LDA gives Pb6Sn2Se5Te3 [Pm] (remark: doubtful: the gap is so narrow that the bands may be inverted) a hole eff. mass (directional harmonic avg.) of 0.104 m₀.